1. scandium aluminate perovskite in Pnma: HSEsol formation energy from the elements -3.54 eV per atom
2. Ba12HgPt5O18 in C2/m, no spin: HSE06 atomic volume 17.8 Å^3/atom